When the gas-phase abstraction Nb((CH3)3CN)(N(CH3)2)3 + OH → Nb((CH3)3CN)(CH3NCH2)(N(CH3)2)2 + H2O is calculated with collision theory for hard spheres 5 Å across (remark: not checked against measurements; no saddle was found, and the real rate may be far lower), the log10 of an upper limit on the rate constant (cm³ molecule⁻¹ s⁻¹) at 100 °C in the high-pressure limit is -9.3, the log10 of an upper limit on the rate constant (cm³ molecule⁻¹ s⁻¹) at 200 °C in the high-pressure limit is -9.2, the log10 of an upper limit on the rate constant (cm³ molecule⁻¹ s⁻¹) at 300 °C in the high-pressure limit is -9.2 and the log10 of an upper limit on the rate constant (cm³ molecule⁻¹ s⁻¹) at 400 °C in the high-pressure limit is -9.1.
When an O atom (in OH; bonded to H, and to S of the surface; accepting an H bond from S, donating an H bond to S) of reacted atomic O (turned into OH (with H from the slab, on S)) on zinc-blende ZnS(110), with one H2S for each top Zn, a third of them split into SH and H (coverage 0.82 per nm²) is calculated with r²SCAN on r²SCAN+rVV10 geometries (remark: the surface is metastable, as it has a lower form; other products may be lower; less sure, as electrons probably drifted into a level that the hole pulls down), the Bader charge on core-ionised O, counting the hole's positive charge is -0.74 e and the adsorbate's uptake of Bader electrons in response to core ionisation (overstates the charge transfer) is 0.49.
When a pair made of a substitutional W impurity at the Hf site and a substitutional S impurity at the O site (W_{Hf}–S_{O}) in monoclinic HfO2 (charge -1, spin 3/2, on the O site with 3 Hf at a mean 2.08 Å, about C1 symmetry, nucleus: W with 5 O at 2.02 to 2.20 Å and 1 S at 2.29 Å, part of the defect and with the most spin) is calculated with HSE06 hybrid DFT, the spin density integrated over the atom's Voronoi cell is 2.196 electrons, the s-projected spin magnetization within the atom's PAW sphere is 0.122 electrons, the net p-electron spin within the atom's projector augmented-wave sphere is 0.006 electrons, the d contribution to the site's PAW-sphere spin magnetisation is 2.018 electrons and the atomic f spin population ρ_f (PAW sphere) is 0.001 electrons.
We ran r²SCAN+rVV10//rev-vdW-DF2 on Si2Cl6* → 2 SiCl3* on Si-terminated C54 TiSi2(111) with 3.7 CH3CH(CH3)O/nm² preadsorbed (1.36 nm² cell) (remark: the same calculation in rev-vdW-DF2 missed its lab check on clean surfaces' barriers; the barrier may be too high, as the path starts above the reactants' lowest state; the surface itself rearranges; the layer rearranges into a higher form than its reference, and a lower one may exist; only an estimate, as no saddle converged) and found that its transition-state energy relative to the gas-phase reactant is 1.48 eV.
We ran PBEsol on HSE06 geometries on a pair made of a substitutional Ta impurity at the Zr site and a substitutional Cl impurity at the O site (Ta_{Zr}–Cl_{O}) in monoclinic O2Zr (P2_1/c, #14) (charge +1, spin 1/2, on the O site with 3 Zr at a mean 2.09 Å, about C1 symmetry, nucleus: O with 1 Ta at 2.09 Å and 3 Zr at 2.17 to 2.26 Å, 2.09 Å from the atom with the most spin) and found that its isotropic ¹⁷O HFCC is -0.45 MHz, its anisotropic ¹⁷O hyperfine coupling constant b (A∥ = a + 2b) is -3.30 MHz, its eQV_zz/h at the ¹⁷O nucleus is 1.14 MHz and its spin density integrated over the atom's Voronoi cell is 0.031 electrons.
When interstitial O near the interface of Al2O3 on cation-terminated In0.5Ga0.5As(001) (0.7 Å into the In0.5Ga0.5As from interface 2, the lower cation-terminated (001) face of In0.5Ga0.5As against Al2O3, bonded to 1 As + 1 In at charge +2, bonded to 1 Al + 1 Ga + 1 In at charge -2) is calculated with r2SCAN meta-GGA (remark: one site in one model; one charge is only metastable; includes a wider rearrangement of the stack; the defect moves or rebonds away from this site; not converged with the cell's size; its depth differs with its charge; the same calculation in HSE06 missed its lab check), the Fermi level position above the In0.5Ga0.5As VBM where the stable charge state changes between 0 and -1 is 0.56 eV.
When Mg migration by the vacancy mechanism in Ti2CN (I41/amd) (an ordered alloy, on Ti's site, paired with a vacancy of Ti) is calculated with optB86b-vdW on r²SCAN geometries (remark: not checked against measurements; activation energies built on it missed their lab check), the migration barrier in all three dimensions is 4.38 eV and the E_saddle,max (solute hops) − E_min (solute–vacancy pair) is 3.38 eV.
When F interstitial in low-density amorphous InGaZnO4 (5.53 g/cm³) (mean over 3 sites with 1 In + 1 Zn around the defect's anion) is calculated with HSE06 hybrid DFT (remark: a learned potential made the glass; not checked against measurements; a lower hop is often missed; one hop doesn't show how mobile it is), the lowest F hopping barrier, q = -1 is 1.38 eV.